First-principles data

LAK on r²SCAN geometries gives a Ga atom (bonded to 5 O; 3.55 Å from the defect) at interstitial H (charge -1; as H on metal; nearest metals In at 1.8 Å, Zn at 1.9 Å, Zn at 2.1 Å, Zn at 2.3 Å and In at 3.2 Å) in non-crystalline InGaZnO₄ formed by cooling at 3 kelvin per picosecond (remark: such values missed their lab check; a learned potential made the glass; usually not the lowest form at this charge; includes a lasting rearrangement of the glass) a ⁷¹Ga C_Q of 12.7 MHz.